DFT results

formula & space group & system & functional & surface formation energy with respect to the bulk and H$_{2}$ molecules [J m⁻²] \\
\hline
2H-SiC(10$\bar{1}$0) surface & P6$_{3}$mc & H-capped slab of thickness 13.3 Å & LDA & -0.105 \\
Sn2GeSi & P3m1 & (11-20) surface, 4.3 Å film, hydrogen-capped & PET-OMat-S (machine-learned potential) & 0.134 \\
tetragonal SiGe$_{5}$(100) surface & I$\bar{4}$m2 & H-capped slab of thickness 4.0 Å & r2SCAN & 0.290 \\
hexagonal-diamond Ge(11$\bar{2}$0) surface & - & H-capped slab of thickness 4.1 Å & PBE & 0.302 \\
α-Sn(001) surface & - & H-capped slab of thickness 11.4 Å & PBEsol & 0.634 \\
Si-III(110) surface & - & H-capped slab of thickness 7.0 Å & r2SCAN & 0.035 \\
zinc-blende Sn$_{0.5}$Ge$_{0.5}$(110) surface & - & H-capped slab of thickness 8.6 Å & PBEsol & 0.435 \\
tetragonal Si$_{5}$C(100) surface & I$\bar{4}$m2 & H-capped slab of thickness 5.3 Å & PBEsol & -0.217 \\